{"formula": "Ga5AlN6", "sg": "P31m", "case": "(10-10) surface, 4.8 Å film", "xc": "r2SCAN meta-GGA", "electron affinity (EA) [eV]": 4.1}
{"formula": "TiAl(11-20) slab", "sg": "No. 187", "case": "10.1 Å thick", "xc": "BLYP", "electron work function [eV]": 3.1}
{"formula": "GeZrO4(100) slab", "sg": "No. 65", "case": "6.6 Å thick", "xc": "DFT (PBEsol)", "ionisation energy [eV]": 7.9}
{"formula": "TaWMo3P5", "sg": "No. 156", "case": "neutral V_Mo (site 1 of 3), 30-atom host supercell", "xc": "DFT-LDA", "density of electronic states g(E) within roughly 0.4 eV on either side of the Fermi level [states/eV per atom]": 0.371}
{"formula": "ZrSe2", "case": "nanosheet", "xc": "PW91", "electron affinity (EA) [eV]": 5.1}
{"formula": "SnCu", "case": "film, in (10-10) orientation,, ~7 Å thick, outermost Sn replaced by Au", "xc": "RPBE", "electron work function [eV]": 4.6}
{"formula": "2H-WSSe", "sg": "P63mc", "case": "sheet, 2 layers", "xc": "DFT-LDA", "electron effective mass [m₀]": 0.60}
{"formula": "ZnTi4As4Se", "sg": "No. 139", "xc": "rev-vdW-DF2", "density of electronic states g(E) within roughly 0.2 eV on either side of the Fermi level [states/eV per atom]": 0.797}
{"formula": "YGe2SbTe5", "sg": "P3m1", "case": "Zn substituting for Sb, 1 in 4", "xc": "rev-vdW-DF2", "lattice constant a [Å]": 4.241, "c [Å]": 17.41, "avg. dopant–NN distance (6 neighbors) [Å]": 3.141, "ΔV_atom/V_atom [%]": -0.485}
{"formula": "SnSTe", "sg": "No. 156", "case": "nanosheet, 2-layer slab", "xc": "vdW-DF-cx", "theoretical band gap E_g [eV]": 0.0}
{"formula": "SrPd2As2", "sg": "I4/mmm", "case": "La substituting for Sr, 1 in 5", "xc": "r2SCAN meta-GGA", "substitution energy [eV]": -0.7}
{"formula": "bcc In(111) slab", "case": "4.3 Å thick", "xc": "DFT (PBEsol)", "mean nearest-neighbour distance [Å]": 3.227, "slab thickness d between the centres of the outermost atoms [Å]": 3.419, "minimum nearest-neighbour distance [Å]": 3.158}